monoclinic As$_2$Se$_3$, interstitial aluminum; r2SCAN+rVV10 with HSE06 band edges (remark: a lower state may be missing); transition level above valence band (+1/-1) 1.15 eV; transition level below conduction band (+1/-1) 0.84 eV
monoclinic InGaZnO$_4$ (space group P2/m), silicon substituting for gallium adjacent to a zinc antisite on the gallium site, ordered cation arrangement, net magnetization 1 μB (q = +1), 0 μB (q = 0); r2SCAN meta-GGA (remark: one charge would lose its carrier to a band; this method missed its lab check); transition level above valence band (+1/0) -0.07 eV; transition level below conduction band (+1/0) 1.86 eV
hexagonal La2O3 (space group P-3m1), Ti on La's site, net spin 1 μB at charge 0 and 0 μB at charge -1, in a metastable form at charge -1; r2SCAN meta-GGA (remark: the host itself traps this carrier about as well; this method missed its lab check); transition level above valence band (0/-1) 4.20 eV; transition level below conduction band (0/-1) 0.03 eV
single chlorine atom adsorbed on a suspended BiOCl monolayer; HSE06 hybrid DFT (remark: the defect holds the carrier little better than the perfect sheet does; the carrier is lower when delocalised; such values missed their lab check); transition level above valence band (-1/-2) 4.23 eV; transition level below conduction band (-1/-2) -0.46 eV; transition level relative to the vacuum level (-1/-2) -3.95 eV
cubic C (space group Fd$\bar{3}$m), substitutional nitrogen adjacent to substitutional tin, charge-state-specific ground-state geometry; HSE06 hybrid DFT; transition level above valence band (+1/0) 3.56 eV; pressure coefficient of the transition level's height above the valence band (+1/0) 11 meV/GPa; pressure coefficient of the transition level's depth below the conduction band (+1/0) -5 meV/GPa
monoclinic ZrO$_2$, arsenic substituting for oxygen, O site, CN = 3 (Zr), d$_{avg}$ = 2.09 Å, M = 1 μB (q = +2), 0 μB (q = +1); HSE06 hybrid DFT (remark: it has rearranged away from the named sites; one charge is never the lowest (negative U)); transition level above valence band (+2/+1) 2.75 eV; transition level below conduction band (+2/+1) 2.54 eV
alpha-quartz SiO2 (space group P3221), Al on Si's site next to C on Si's site, in its lowest form at each charge; DD-r2SCAN (remark: not checked against measurements); transition level above valence band (0/-1) 3.89 eV; pressure coefficient of the transition level's height above the valence band (0/-1) -114 meV/GPa; pressure coefficient of the transition level's depth below the conduction band (0/-1) 243 meV/GPa
MgAl2O4 spinel (space group Fd-3m), interstitial Ru; r2SCAN with HSE06 band edges (remark: a lower state may be missing; the guest may have taken a host atom's site; less sure for a partly filled d or f shell; an unsure finite-size correction; the host's gap may be too narrow); transition level above valence band (+4/+3) 1.48 eV; transition level below conduction band (+4/+3) 5.70 eV
CuAu-I ordered InGaAs$_2$ (space group P$\bar{4}$m2), indium antisite on the arsenic site, alloy with ordered site occupancies, energetically preferred defect structure taken separately for each charge; DD-r2SCAN (remark: the spin is unsure; not checked against measurements); transition level above valence band (+1/0) 0.18 eV; pressure coefficient of the transition level's height above the valence band (+1/0) -28 meV/GPa; pressure coefficient of the transition level's depth below the conduction band (+1/0) 127 meV/GPa
Mg3CdTe4 (space group P-43m), Sn on Mg's site, an ordered alloy; r2SCAN+rVV10 with HSE06 band edges (remark: spin-orbit coupling matters here, and is left out; the host's gap may be too narrow); transition level above valence band (+2/+1) 0.86 eV; transition level below conduction band (+2/+1) 1.89 eV; transition level above valence band (+1/0) 1.34 eV; transition level below conduction band (+1/0) 1.42 eV
monoclinic HfO2 (space group P21/c), C on O's site next to Sn on Hf's site, on the O site with 3 Hf neighbours at a mean 2.08 Å, net spin 1 μB at charge +1 and 2 μB at charge 0; HISS (remark: one charge is never the lowest (negative U); the spin is unsure; this method missed its lab check); transition level above valence band (+1/0) 3.56 eV; transition level below conduction band (+1/0) 3.02 eV
zinc-blende SiGe, germanium divacancy, ordered alloy, total magnetic moment 0 μB for q = 0 and 1 μB for q = -1; DD-r2SCAN (remark: the same atoms are lower as another defect; the spin is unsure; may be a broken-symmetry spin state); transition level above valence band (0/-1) 0.40 eV; transition level below conduction band (0/-1) 0.69 eV
ZrSiO4 (space group I41/amd), Pt on Si's site; DD-RSH-CAM (remark: spin-orbit coupling matters here, and is left out; less sure for a partly filled d or f shell); transition level above valence band (-1/-2) 4.84 eV; transition level below conduction band (-1/-2) 3.16 eV; transition level above valence band (-2/-3) 5.90 eV; transition level below conduction band (-2/-3) 2.10 eV; transition level above valence band (-3/-4) 6.37 eV; transition level below conduction band (-3/-4) 1.63 eV
wurtzite AlN (space group P63mc), C on N's site next to Hf on Al's site, in its lowest form at each charge; HSE06 hybrid DFT (remark: not checked against measurements); transition level above valence band (+1/0) 1.03 eV; pressure coefficient of the transition level's height above the valence band (+1/0) 2 meV/GPa; pressure coefficient of the transition level's depth below the conduction band (+1/0) 42 meV/GPa
Co dissolved interstitially in a-SiCN:H with 21% H, ground-state site in each structural model, averaged over models; r2SCAN meta-GGA (remark: not checked against measurements; the glass is a bond-switching model; the guest binds to a flaw of the glass in some cells; inside a band); transition level above valence band (+3/+2) -0.49 eV
diamond-cubic Ge (space group Fd$\bar{3}$m), substitutional gold, charge-state-specific ground-state geometry; DD-r2SCAN (remark: the spin is unsure); transition level above valence band (0/-1) 0.25 eV; pressure coefficient of the transition level's height above the valence band (0/-1) -3 meV/GPa; pressure coefficient of the transition level's depth below the conduction band (0/-1) 52 meV/GPa; vs experimental value: Ge (Fd-3m): defect level above the valence band 0.15 eV (for Au, first acceptor level)